Computed values

| crystal | space group | system | method | remark | film resistivity ρ at t = 5 nm, T = 295 K [micro-ohm cm] | film resistivity ρ at t = 10 nm, T = 295 K [micro-ohm cm] | film resistivity ρ at t = 20 nm, T = 295 K [micro-ohm cm] |
|---|---|---|---|---|---|---|---|
| SrAg5 | P6/mmm | (10-11) top surface, current along [-12-10], single crystal with fully diffuse surfaces | r²SCAN + a Boltzmann size-effect model | not checked against measurements; its bulk resistivity comes from a calculation that missed its lab check | 24.3 | 17.5 | 13.8 |